With HSE06, we obtain for calcium aluminum vanadium oxide (Ca2AlVO5) (space group Ima2) a calculated band gap of 2.65 eV.